Simulation summary

1. Ba2 Cu1 F1 O2 (R-3m, #166): DFT-PBEsol E_form -2.40 eV atom⁻¹
2. cytosine monohydrate (C4H7N3O2) (P21/c): rVV10 computed electronic band gap 2.95 eV
3. Fe10 Ga5 Sn1 (Immm, #71): PBEsol+DMFT largest screened d-shell local moment in the paramagnetic phase 1.841 Bohr magnetons, largest instantaneous d-shell magnetic moment 2.352 Bohr magnetons
4. As4 Ba1 Ca1 Mn4 (Pm, #6): DFT-PBEsol V/N 18.9 Å³/atom
5. Co7 Ni2 (P-31m, #162): MEAM (force field) lowest optical-branch frequency at the BZ center (negative for an imaginary mode) 136.0 cm-1
6. As2 Ba2 Cu1 Li1 (P-6m2, #187): mBJ computed direct gap Eg,dir 1.011 eV
7. Ir2 Mn1 Sn4 (R-3m, #166): DFT-HSE06 (remark: not the ground state; doubtful: it relaxed to a cell whose proportions differ from the given one's by over 8%) E_form -0.19 eV atom⁻¹
8. La2MoO6 (I-42m): DFT-PBEsol (remark: doubtful) CBM effective mass 1.98 mₑ
9. Ga1 Se1 Te1 Tl1 (R3m, #160): HISS+SOC computed electronic band gap 0.00 eV
10. Hf2 Ni1 Pt1 Si2 (R3m, #160): DFT-HSE06 computed electronic band gap 1.19 eV
11. C6H22Br4N2Sn (P-1, #2), at 1 GPa: r²SCAN+D3(BJ) CBM effective mass 1.02 mₑ
12. B4 In1 P4 Sb1 (Imm2, #44): DFT-r2SCAN V/N 15.2 Å³/atom
13. Ga2Al4P5As (Cm), +2% biaxial strain in the (001) plane: mBJ CBM effective mass 0.42 mₑ
14. Ge1 Sc1 Si1 (Cmcm, #63): WC (remark: doubtful) electronic DOS in a window of about ±0.2 eV centered on the Fermi energy 0.376 states/eV per atom
15. In1 Sb1 Te3 (Cmm2, #35): vdW-DF2 (remark: doubtful: it includes the strain energy of another functional's geometry) E_form -0.04 eV atom⁻¹
16. Al5 Pt2 Rh1 (P3m1, #156): MACE-MPA-0 (machine-learned potential) elastic stiffness constant C44 17.16 GPa, VRH Poisson's ratio 0.381, isotropic aggregate VP 4.264 km/s, S-wave velocity of the polycrystalline material 1.870 km/s, Debye temperature derived from elastic moduli 253.2 K